First-principles data

At the DFT-PBEsol level, Se substituting for N in Ti2InN (space group P63/mmc) (1 in 8) shows a density of states within about 0.4 eV of the Fermi level of 0.565 states/eV per atom. At the HSEsol level, MoPd₂ intermetallic (space group I4/mmm) shows a density of states within about 0.4 eV of the Fermi level of 0.578 states/eV per atom. According to DFT (LDA), Ag4Al5 (space group C2/m) has a density of states within about 0.4 eV of the Fermi level of 0.324 states/eV per atom. At the DFT (LDA) level, Br substituting for Se (6-fold site) in Nb6SnSe8 (space group P-3) (1 in 16) (remark: doubtful: the average over energy may be far from the value at the Fermi level itself, and can even change the other way) shows a density of states within about 0.4 eV of the Fermi level of 0.363 states/eV per atom. At the DFT-PBEsol level, a Cd_{Cu} center (site 2 of 3) in CoNi₃Cu₄ intermetallic (space group P4mm) (1 of 16 replaced) shows a density of states within about 0.4 eV of the Fermi level of 0.874 states/eV per atom, a spin polarisation near the Fermi level of -54.61 %, a net spin moment of the cell of 12.51 μB and a largest spin moment on one atom of 1.669 μB. At the DFT-HSE06 level, L12 TaCo3 (space group Pm-3m) shows a density of states within about 0.4 eV of the Fermi level of 0.388 states/eV per atom. At the BEEF-vdW level, an Au_{Ag} center in AgCu₄Al₃ intermetallic (space group Pmma) (1 of 4 replaced) shows a density of states within about 0.4 eV of the Fermi level of 0.236 states/eV per atom. At the DFT-r2SCAN level, S substituting for Te (site 1 of 3) in Pt3PdTe8 (space group C2/m) (1 in 24) shows a density of states within about 0.4 eV of the Fermi level of 0.371 states/eV per atom. At the DFT-PBEsol level, a Ni_{Ir} center in Ru₂IrCo intermetallic (space group P-6m2) (with 12.5% nickel) shows a density of states within about 0.4 eV of the Fermi level of 1.111 states/eV per atom, a spin polarisation near the Fermi level of 0.74 %, a net spin moment of the cell of 6.839 μB and a largest spin moment on one atom of 0.944 μB. According to DFT-r2SCAN, a Cᵢ⁰ center in Ti₄TaC₄ (titanium tantalum carbide) (space group I4/m) (36-atom host supercell) has a density of states within about 0.4 eV of the Fermi level of 0.288 states/eV per atom. According to DFT-HSE06, a V_{N}⁰ center in ZrHfCN (space group I-4m2) (32-atom host supercell) has a density of states within about 0.4 eV of the Fermi level of 0.208 states/eV per atom. At the DFT-r2SCAN level, a Hf_{Sc} center in ScFe₄Ga intermetallic (space group F-43m) (1 of 4 replaced) shows a density of states within about 0.4 eV of the Fermi level of 0.777 states/eV per atom, a spin polarisation near the Fermi level of -33.92 %, a net spin moment of the cell of 34.46 μB and a largest spin moment on one atom of 2.506 μB. At the DFT-PBEsol level, a V_{La}⁰ center in La₂Ni₂Sn intermetallic (space group P4/mbm) (30-atom host supercell) shows a density of states within about 0.4 eV of the Fermi level of 0.717 states/eV per atom. At the DFT-PBEsol level, Ca₂AgAl₇ intermetallic (space group P-4m2) shows a density of states within about 0.4 eV of the Fermi level of 0.269 states/eV per atom. According to DFT-PBEsol, Ru2Co2NiSi10 (space group C2/m) has a density of states within about 0.4 eV of the Fermi level of 0.296 states/eV per atom, a shear modulus (Hill average) of 64.06 GPa, a Young's modulus (Hill average) of 172.5 GPa, a Poisson's ratio (Hill average) of 0.346, a longitudinal speed of sound in a polycrystal of 7.059 km/s and a transverse speed of sound in a polycrystal of 3.423 km/s. According to HSE12s, Co3AuSb12 (space group R-3) has a density of states within about 0.4 eV of the Fermi level of 0.290 states/eV per atom. At the r2SCAN+SOC level, Cu₂AuSiS₄ (space group I-42m) (remark: doubtful: the average over energy may be far from the value at the Fermi level itself, and can even change the other way) shows a density of states within about 0.4 eV of the Fermi level of 0.495 states/eV per atom. At the AM05 level, Co substituting for Pt (site 3 of 5) in RuPt12Pd3 (space group P4/mmm) (1 in 24) shows a density of states within about 0.4 eV of the Fermi level of 1.465 states/eV per atom, a spin polarisation near the Fermi level of -5.12 % and a largest spin moment on one atom of 2.068 μB. According to DFT-PBEsol, an Al_{Mn} center in Mn₂BaPAs (space group I4mm) (1 of 10 replaced) (remark: doubtful: the cells may be in different spin or electronic states, so their differences needn't come from the stated change) has a density of states within about 0.4 eV of the Fermi level of 0.721 states/eV per atom. At the MS-B86bl level, an In_{Al} center (site 2 of 3) in TaIr₄Al₅ intermetallic (space group P4/mmm) (1 of 20 replaced) shows a density of states within about 0.4 eV of the Fermi level of 0.271 states/eV per atom. At the HISS level, Zr₃Hf₃CN₃ (space group Cm) shows a density of states within about 0.4 eV of the Fermi level of 0.325 states/eV per atom. According to DFT-HSE06, a B_{Ge} center in copper germanium sulfide (space group Imm2) (1 of 5 replaced) has a density of states within about 0.4 eV of the Fermi level of 0.144 states/eV per atom. At the DFT-HSE06 level, a V_{N}⁰ center (site 2 of 4) in NbTi₅C₂N₄ (space group P3m1) (48-atom host supercell) shows a density of states within about 0.4 eV of the Fermi level of 0.275 states/eV per atom. At the DFT-PBEsol level, CoPt₄Cu₇ intermetallic (space group P2/m) shows a density of states within about 0.4 eV of the Fermi level of 0.684 states/eV per atom, a spin polarisation near the Fermi level of -27.98 %, a largest spin moment on one atom of 1.823 μB and an energy of mixing from Co5Cu7 and Pt5Cu7 in the Cmmm structure of -28.69 meV/atom.